Simulation summary

- Na2PtS2(0 1 0) surface (space group Immm, no. 71), thickness t = 13.2 Å: PET-OMat-S+D3(BJ) (machine-learned potential) surface energy σ 0.65 J m⁻²
- paratellurite (tellurium dioxide), (1 0 0) facet, thickness t = 7.3 Å: HSE03 theoretical E_gap 3.99 eV; vs measured: bulk TeO2 (α, P41212): optical gap = 3.75 eV
- ordered Cd0.375Hg0.125Zn0.5S (space group Pm, no. 6), neutral F at an interstitial site, relative to the pure elements, supercell of 32 atoms: HSE06 hybrid DFT (remark: doubtful: it includes the strain energy of another functional's geometry) defect formation enthalpy ΔHf -0.72 eV
- Ca3PdAl3Ge2 (space group P-62m), (10-10) surface, 12.0 Å film: r2SCAN meta-GGA theoretical E_gap 0.00 eV
- orthorhombic perovskite CaO3V, Cl substituting for O (5-fold site), x_Cl = 4.17%: r2SCAN meta-GGA density of electronic states g(E) within roughly 0.4 eV on either side of the Fermi level 0.214 states/eV per atom, spin polarization around the Fermi energy 97.10 %, net spin magnetic moment per cell 9 Bohr magnetons, maximum site-projected spin moment 1.020 Bohr magnetons
- AlCTi3 (space group R-3m, no. 166), Ni substituting for Al, 1 of 7 replaced: r2SCAN+rVV10 substitutional energy 0.91 eV
- Co8Fe(1 0 0) surface (space group I4/mmm, no. 139), thickness t = 7.4 Å: HSE06 hybrid DFT (remark: doubtful: it includes the strain energy of another functional's geometry) surface energy σ 2.47 J m⁻²
- Cu2HfP2 (space group P-3m1, no. 164), Ta substituting for Hf, 1 of 6 replaced: DFT (PBEsol) density of electronic states g(E) within roughly 0.4 eV on either side of the Fermi level 0.222 states/eV per atom
- Sc2TiZn3(1 1 0) surface (space group P4/mmm, no. 123), thickness t = 6.9 Å: r2SCAN meta-GGA ⟨dNN⟩ 2.735 Å, slab thickness between the outermost nuclei 4.847 Å, shortest nearest-neighbor distance 2.615 Å
- B3V(11-20) surface (space group R-3m, no. 166), thickness t = 5.8 Å: DFT-LDA (remark: doubtful: it includes the strain energy of another functional's geometry) surface energy σ 3.91 J m⁻²
- RuCo2Ni2 (space group C2/m), (001) surface, 10.6 Å film: DFT (PBEsol) workfunction 4.31 eV
- tau-manganese aluminum, Ga substituting for Al, 1 of 16 replaced: PBEsol+DMFT long-time d-shell moment in the paramagnet (maximum over sites) 2.507 Bohr magnetons, largest equal-time local magnetic moment of any d shell 2.930 Bohr magnetons
- Ca6SnO8 (space group Fm-3m), Bi substituting for Sn, 1 in 4: SCAN+rVV10 net spin magnetic moment per cell 1 Bohr magnetons, maximum site-projected spin moment 0.190 Bohr magnetons
- lithium peroxide (space group Pnma, no. 62): rVV10 (remark: doubtful: it includes the strain energy of another functional's geometry) E_form -1.60 eV per atom; vs measured: Li2O2 (hexagonal, P63/mmc): formation enthalpy = -632.62 kJ/mol (298 K)
- MoTaW2 (space group P4/mmm, no. 123): r2SCAN+SOC density of electronic states g(E) within roughly 0.4 eV on either side of the Fermi level 0.397 states/eV per atom
- InGa6AlN8 (space group P-4m2), neutral Ga vacancy (site 2 of 2), 32-atom cell, from the pure elements: PET-OMat-S (machine-learned potential) defect formation enthalpy ΔHf 7.05 eV